formula & space group & system & functional & result \\
\hline
cubic TaPtCu4 & F-43m & Ni substituting for Cu, 25% Ni & r²SCAN & lattice parameter a 6.709 Å; mean distance between the dopant and its 6 nearest neighbours 2.372 Å; volumetric strain based on volume per atom -1.383 % \\
BaLaTe2 & P4/mmm & - & r²SCAN & lattice parameter a 4.769 Å; length of lattice vector c 6.737 Å \\
Hf2Zr2CN3 & P3m1 & Sn substituting for Zr (next to 6 N), 1 in 8 & r²SCAN & lattice parameter a 3.184 Å; length of lattice vector c 11.04 Å; mean distance between the dopant and its 6 nearest neighbours 2.330 Å; volumetric strain based on volume per atom 0.651 % \\
hexagonal Zr5AgSn3 & P63/mcm & - & r²SCAN & lattice parameter a 8.731 Å; length of lattice vector c 5.926 Å \\
monoclinic Bi5SbS2Te7 & Cm & - & r2SCAN+D3(BJ) & lattice parameter a 20.88 Å; cell length b 4.287 Å; length of lattice vector c 14.11 Å; volumetric mass density 7.171 g/cm³; average distance from each atom to its closest neighbor 2.945 Å; angle between the a and c axes of the conventional cell 128.8 degrees \\
orthorhombic W2Se3Te & Pmm2 & Bi substituting for Te, 1 in 4 & r2SCAN+rVV10 & lattice parameter a 3.332 Å; cell length b 13.68 Å; length of lattice vector c 5.812 Å; mean distance between the dopant and its 3 nearest neighbours 2.869 Å; volumetric strain based on volume per atom 0.442 % \\
orthorhombic SrPtGa3 & Cmcm & - & r²SCAN & lattice parameter a 6.346 Å; cell length b 10.44 Å; length of lattice vector c 6.071 Å; volumetric mass density 8.126 g/cm³; average distance from each atom to its closest neighbor 2.661 Å; closest atom–atom distance 2.488 Å \\
trigonal Ta2NbWS8 & P3m1 & - & rVV10 & lattice parameter a 3.327 Å; length of lattice vector c 24.69 Å \\
rhombohedral PtPd3In4 & R3 & - & r²SCAN & lattice parameter a 7.414 Å; length of lattice vector c 9.018 Å \\
rhombohedral La2YScO6 & R3 & Sr substituting for La (site 2 of 2), 1 in 6 & r²SCAN & lattice parameter a 5.931 Å; length of lattice vector c 14.94 Å; mean distance between the dopant and its 6 nearest neighbours 2.501 Å; volumetric strain based on volume per atom 0.176 % \\
TiS2 & I41/amd & Al substituting for Ti, 1 in 8 & PBEsol & lattice parameter a 6.808 Å; length of lattice vector c 9.614 Å; mean distance between the dopant and its 6 nearest neighbours 2.408 Å; volumetric strain based on volume per atom 0.423 % \\
monoclinic Nb2W2S3Se5 & Pm & P substituting for Se (site 1 of 5), 1 in 10 & r2SCAN+D3(BJ) & lattice parameter a 5.784 Å; cell length b 3.337 Å; length of lattice vector c 12.59 Å; mean distance between the dopant and its 3 nearest neighbours 2.419 Å; volumetric strain based on volume per atom -0.684 % \\
tetragonal TiMnIr2Co2Al2 & P-4m2 & - & r²SCAN & lattice parameter a 4.170 Å; length of lattice vector c 6.014 Å \\
Ca2CdAsSb & Cmc21 & - & r²SCAN & lattice parameter a 4.443 Å; cell length b 16.59 Å; length of lattice vector c 7.618 Å; volumetric mass density 4.605 g/cm³; average distance from each atom to its closest neighbor 2.851 Å; mean bond length at the As site for 6-fold coordination 2.888 Å \\
monoclinic Sb2AsS2 & C2/m & Mn substituting for Sb (3-fold site), 1 in 12 & HSE06+D3 & lattice parameter a 10.84 Å; cell length b 3.918 Å; length of lattice vector c 12.19 Å; mean distance between the dopant and its 3 nearest neighbours 2.547 Å; volumetric strain based on volume per atom -1.688 % \\
Sc3CoAg2 & Cmmm & - & r²SCAN & lattice parameter a 4.634 Å; cell length b 13.85 Å; length of lattice vector c 6.814 Å; volumetric mass density 6.220 g/cm³; average distance from each atom to its closest neighbor 2.772 Å; mean bond length at the Co site for 8-fold coordination 2.765 Å \\
rhombohedral Mg2RuFeO6 & R3 & - & r²SCAN & lattice parameter a 5.081 Å; length of lattice vector c 13.67 Å \\
trigonal HfTa5N6 & P-3m1 & - & r²SCAN & lattice parameter a 2.928 Å; length of lattice vector c 17.66 Å \\
NaP & - & slab cut parallel to the (001) plane, about 10 Å thick & PBEsol & lattice parameter a 5.610 Å; cell length b 5.993 Å; average distance from each atom to its closest neighbor 2.556 Å; vertical height h between the lowest and highest atoms 9.083 Å \\
tetragonal Au4Cu3 & I4/mmm & - & r²SCAN & lattice parameter a 2.948 Å; length of lattice vector c 24.11 Å; volumetric mass density 15.51 g/cm³; average distance from each atom to its closest neighbor 2.603 Å; closest atom–atom distance 2.467 Å \\
cubic Sr4Al6O12S & I-43m & Sn substituting for Al, 1 in 12 & r²SCAN & lattice parameter a 9.332 Å; mean distance between the dopant and its 4 nearest neighbours 2.048 Å; volumetric strain based on volume per atom 1.900 % \\
monoclinic InAl7P2As6 & Pm & - & r²SCAN & lattice parameter a 6.956 Å; cell length b 4.018 Å; length of lattice vector c 13.31 Å \\
beta-Al2TiO5 & - & Ni substituting for Al, 25% Ni & r²SCAN & lattice parameter a 3.615 Å; cell length b 9.312 Å; length of lattice vector c 9.765 Å; mean distance between the dopant and its 6 nearest neighbours 1.964 Å; volumetric strain based on volume per atom 1.226 % \\
hexagonal NbAu2 & P6/mmm & Pt substituting for Au, 8.33% Pt & r²SCAN & lattice parameter a 4.643 Å; length of lattice vector c 2.747 Å; mean distance between the dopant and its 11 nearest neighbours 2.845 Å; volumetric strain based on volume per atom -0.671 % \\